Formula, Symmetry, Theory, Result, measured
Si4Te3Se, P2/c, r²SCAN+rVV10, volumetric mass density 5.01 g/cc; energy above the lowest-energy combination of other phases 384 meV/atom; cohesive energy of the solid 3.46 eV per atom; DOS at the Fermi level 0.05 per eV per atom, -
CaSHBr, P63mc, r²SCAN+rVV10, volumetric mass density 2.61 g/cc; energy above the lowest-energy combination of other phases 29 meV/atom; cohesive energy of the solid 3.79 eV per atom, -
Eu4As2O, I4/mmm, r2SCAN meta-GGA, volumetric mass density 7.18 g/cc; energy above the lowest-energy combination of other phases -3 meV/atom; cohesive energy of the solid 4.33 eV per atom; DOS at the Fermi level 0.08 per eV per atom, -
half-Heusler IrZrAs, F-43m, r2SCAN meta-GGA, volumetric mass density 10.37 g/cc; energy above the lowest-energy combination of other phases -44 meV/atom; cohesive energy of the solid 6.29 eV per atom, -
Ta3S4, P63/m, r2SCAN meta-GGA, volumetric mass density 8.30 g/cc; energy above the lowest-energy combination of other phases 22 meV/atom; cohesive energy of the solid 6.24 eV per atom; DOS at the Fermi level 0.44 per eV per atom, -
GaPdBa, Pnma, r2SCAN meta-GGA, volumetric mass density 6.63 g/cc; energy above the lowest-energy combination of other phases 92 meV/atom; cohesive energy of the solid 3.61 eV per atom; DOS at the Fermi level 0.65 per eV per atom, -
Y5Ga3, P63/mcm, r2SCAN meta-GGA, volumetric mass density 5.11 g/cc; energy above the lowest-energy combination of other phases 29 meV/atom; cohesive energy of the solid 4.24 eV per atom; DOS at the Fermi level 0.90 per eV per atom, -
yttrium aluminium monoclinic (Al2Y4O9), -, r²SCAN+rVV10, volumetric mass density 4.55 g/cc; energy above the lowest-energy combination of other phases 39 meV/atom; cohesive energy of the solid 7.11 eV per atom, "density 4.497 g/cm³ (ceramic, 99.5% dense, spark plasma sintered at 1800 C, Archimedes)"
Li2V6O13, C2/m, r2SCAN meta-GGA, volumetric mass density 3.80 g/cc; energy above the lowest-energy combination of other phases 51 meV/atom; cohesive energy of the solid 5.82 eV per atom; DOS at the Fermi level 0.32 per eV per atom, -
Zr2GeTe, P63/mmc, r²SCAN+rVV10, volumetric mass density 7.07 g/cc; energy above the lowest-energy combination of other phases -26 meV/atom; cohesive energy of the solid 5.67 eV per atom; DOS at the Fermi level 0.28 per eV per atom, -
trirutile-type TiLi2F6, -, r²SCAN+rVV10, volumetric mass density 3.13 g/cc; energy above the lowest-energy combination of other phases -59 meV/atom; cohesive energy of the solid 5.04 eV per atom, -
Rb2SiSeS2, C2/m, r²SCAN+rVV10, volumetric mass density 3.10 g/cc; energy above the lowest-energy combination of other phases 3 meV/atom; cohesive energy of the solid 3.82 eV per atom, -
A-type Nd2O3, -, r2SCAN meta-GGA, volumetric mass density 7.23 g/cc; energy above the lowest-energy combination of other phases 6 meV/atom, density 7.28 g/cm³ (hexagonal)
NdZnPO, R-3m, r²SCAN+rVV10, volumetric mass density 6.05 g/cc; energy above the lowest-energy combination of other phases -98 meV/atom, -
BiNa, P4/mmm, r²SCAN+rVV10, volumetric mass density 6.95 g/cc; energy above the lowest-energy combination of other phases -50 meV/atom; cohesive energy of the solid 2.23 eV per atom; DOS at the Fermi level 0.32 per eV per atom, density 6.65 g/cm³ (X-ray)
rock-salt CoO, Fm-3m, r2SCAN meta-GGA, volumetric mass density 6.58 g/cc; energy above the lowest-energy combination of other phases 120 meV/atom; cohesive energy of the solid 4.86 eV per atom, "density 6.46 g/cm³, cohesive energy 937 kJ/mol (heats of formation)"